When a Ga atom (bonded to 4 O; 3.59 Å from the defect) at interstitial H (charge -1; as a hydroxyl; nearest metals Ga at 2.5 Å, Ga at 2.5 Å, Ga at 2.6 Å, Ga at 2.6 Å and Ga at 2.9 Å) in amorphous InGaO_x (In/Ga = 1/5) is calculated with HSE06 on r2SCAN geometries (remark: such values missed their lab check; a learned potential made the glass; metals trap two of the electrons, and in HSE06 such forms are almost never as stable as charge +1; includes a lasting rearrangement of the glass), the ⁷¹Ga C_Q is -20.4 MHz.

We ran r2SCAN on a Ga atom (bonded to 4 O; 3.60 Å from the defect) at interstitial H (charge -1; as a hydroxyl; nearest metals Ga at 2.4 Å, Ga at 2.5 Å, Ga at 2.6 Å, Ga at 2.6 Å and Ga at 2.9 Å) in amorphous GaZnO_x (Ga/Zn = 5/1) (remark: such values missed their lab check; a learned potential made the glass; metals trap two of the electrons; includes a lasting rearrangement of the glass) and found that its ⁷¹Ga C_Q is 18.3 MHz and its asymmetry parameter of the nuclear quadrupole interaction is 0.73.

When a Ga atom (bonded to 4 O; to 5 O without the defect; 2.10 Å from the defect) at an O vacancy holding one H (charge +1; as H on metal; the missing O was bonded to 1 Ga and 3 Zn; nearest metals Zn at 2.0 Å, Zn at 2.0 Å, Ga at 2.1 Å, Zn at 2.1 Å and Ga at 3.2 Å) in amorphous GaZnO_x (Ga/Zn = 1/1) is calculated with LAK on r2SCAN geometries (remark: such values missed their lab check; a learned potential made the glass), the ⁷¹Ga C_Q is -20.7 MHz.

When a Ga atom (bonded to 4 O; 3.75 Å from the defect) at an O vacancy (charge 0; the missing O was bonded to 2 In and 1 Ga; nearest metals Ga at 1.4 Å, In at 2.1 Å, In at 2.5 Å, Ga at 2.9 Å and Ga at 3.3 Å) in amorphous InGaO_x (In/Ga = 1/2) is calculated with HSE06 on r2SCAN geometries (remark: such values missed their lab check; a learned potential made the glass; the sign means little, as η is near 1), the ⁷¹Ga C_Q is 15.8 MHz.

When a Ga atom (bonded to 4 O; 3.00 Å from the defect) at an O vacancy (charge 0; the missing O was bonded to 2 Ga and 1 Zn; nearest metals Ga at 1.5 Å, Ga at 1.6 Å, Zn at 2.7 Å, Ga at 3.0 Å and Ga at 3.5 Å) in amorphous In-Ga-Zn oxide (In:Ga:Zn = 1:4:1) is calculated with HSE06 on r2SCAN geometries (remark: such values missed their lab check; a learned potential made the glass), the ⁷¹Ga C_Q is -13.4 MHz.

We ran r2SCAN with semicore states on a Ga atom (bonded to 4 O at 1.80 to 1.89 Å) (the 2nd highest in coupling of 3 such) in a-InGaZnO (In:Ga:Zn = 1:1:2) (sample 8, generated by quenching, no defect introduced) (remark: such values missed their lab check; a learned potential made the glass) and found that its ⁷¹Ga C_Q is -9.8 MHz.

We ran r2SCAN with semicore states on a Ga atom (bonded to 4 O at 1.78 to 1.89 Å) in amorphous GaZnO_x (Ga/Zn = 1/2) (sample 5, generated by quenching, no defect introduced) (remark: such values missed their lab check; a learned potential made the glass) and found that its ⁷¹Ga C_Q is 28.3 MHz.

We ran LAK on r2SCAN geometries on a Ga atom (bonded to 5 O at 1.84 to 2.16 Å) in amorphous InGaO_x (In/Ga = 2/1) (sample 3, generated by quenching, no defect introduced) (remark: such values missed their lab check; a learned potential made the glass) and found that its ⁷¹Ga C_Q is -26.7 MHz.